When an orthorhombic (Pca2_1) Hf0.5Zr0.5O2(001) ferroelectric capacitor with O-terminated IrO2(100) electrodes at zero bias (8 cation planes thick, ordered alloy, rutile IrO2 strained to fit the film, abrupt single-domain model, polarization counted from cubic fluorite, with 1 O added for each outermost cation at its top interface, polarized toward the top interface) is calculated with TASK on r²SCAN+rVV10 geometries (remark: not checked against measurements; carriers spilled into the film in r2SCAN+rVV10, so barriers and fields reflect a pinned band edge, not the interface; the reference film became distorted at an interface), the shift of the top interface's electron barrier from the stoichiometric interface's is 3.59 eV.
We ran TASK on r²SCAN+rVV10 geometries on a polar Pca2_1 Hf0.5Zr0.5O2(001) slab between the (110) faces of two tungsten electrodes shorted together (abrupt-interface single-domain slab with 8 cation planes, ordered cation arrangement, film lattice imposed in plane on bcc W, zero of polarization at cubic fluorite, 1/2 F inserted at the top interface per topmost cation, P toward the top electrode) (remark: not checked against measurements) and found that its shift of the top interface's electron barrier from the stoichiometric interface's is 0.16 eV.
We ran TASK on r²SCAN+rVV10 geometries on a tetragonal P4mm BaTiO3(001) ferroelectric capacitor with Pt(001) electrodes under short-circuit boundary conditions (17 cation planes thick, ending in TiO2, fcc Pt strained to fit the film, abrupt single-domain model, with Al in place of all the outermost cations at its top interface, polarized toward the top interface, reached by spontaneous reversal from the opposite polarity) (remark: not checked against measurements; carriers spilled into the film in r2SCAN+rVV10, so barriers and fields reflect a pinned band edge, not the interface; carriers spilled into the film in r2SCAN+rVV10, so barriers and fields reflect a pinned band edge, not the interface in the reference capacitor) and found that its shift of the top interface's electron barrier from the stoichiometric interface's (with the stoichiometric capacitor polarized the opposite way) is -0.59 eV.
When an orthorhombic (Pca2_1) HfO2(001) ferroelectric capacitor with Ti-terminated TiN(111) electrodes at zero bias (8 cation planes thick, rock-salt TiN strained to fit the film, abrupt single-domain model, polarization counted from cubic fluorite, with 1/2 F added for each outermost cation at its top interface, polarized away from the top interface) is calculated with LDA on r²SCAN+rVV10 geometries (remark: not checked against measurements), the shift of the top interface's electron barrier from the stoichiometric interface's is 0.18 eV.
When a polar Pca2_1 Hf0.5Zr0.5O2(111) slab between the (0001) faces of two ruthenium electrodes shorted together (6 cation planes thick, ordered alloy, hcp Ru strained to fit the film, abrupt single-domain model, polarization counted from cubic fluorite, with Zr in place of all the outermost cations at its top interface, polarized away from the top interface) is calculated with TASK on r²SCAN+rVV10 geometries (remark: not checked against measurements), the shift of the top interface's electron barrier from the stoichiometric interface's is 0.00 eV.
When a shorted Hf0.5Zr0.5O2-based FeCAP (Pca21 phase, (111) orientation) with Rh(111) electrodes (6 cation planes thick, ordered alloy, fcc Rh strained to fit the film, abrupt single-domain model, polarization counted from cubic fluorite, with 1 O removed for each outermost cation at its top interface, polarized away from the top interface) is calculated with r²SCAN+rVV10 (remark: not checked against measurements), the shift of the top interface's electron barrier from the stoichiometric interface's is -0.41 eV.
We ran RPBE on r²SCAN+rVV10 geometries on a polar Pca2_1 HfO2(111) slab between the (0001) faces of two ruthenium electrodes shorted together (6 cation planes thick, hcp Ru strained to fit the film, abrupt single-domain model, polarization counted from cubic fluorite, with 1/2 O removed and 1/2 N added for each outermost cation at its top interface, polarized away from the top interface) (remark: not checked against measurements) and found that its shift of the top interface's electron barrier from the stoichiometric interface's is -0.08 eV.
When an orthorhombic (Pca2_1) Hf0.5Zr0.5O2(001) ferroelectric capacitor with Ta-terminated TaN(111) electrodes at zero bias (ordered-alloy film of 8 cation layers, rocksalt TaN strained to the film lattice, monodomain with sharp interfaces, P relative to cubic fluorite, 1/2 H added per outermost cation at the top interface, P directed away from the top electrode) is calculated with RPBE on r²SCAN+rVV10 geometries (remark: not checked against measurements; an electrode reconstructed in the reference capacitor), the shift of the top interface's electron barrier from the stoichiometric interface's is -0.10 eV.